Simulation summary

a-InGaZnO4 at a low density of 5.24 g/cm³, O atom (neighbours Ga at 1.80 Å (which has 4 O), In at 2.06 Å (5 O), Zn at 2.19 Å (5 O)), pristine, quenched model 5, 1 eV broadening, energies calibrated against the measured ZnO peak by r2SCAN with half a core hole (remark: such values missed their lab check; a learned potential made the glass) => onset of the O K-edge absorption (where the cross-section reaches 0.25 Mb) 531.40 eV, centroid of the O K-edge absorption (over 528 to 548 eV) 538.78 eV, peak energy of the O K-edge absorption (1st of 3 peaks) 533.8 eV, peak energy of the O K-edge absorption (2nd of 3 peaks) 537.7 eV, peak energy of the O K-edge absorption (3rd of 3 peaks) 543.8 eV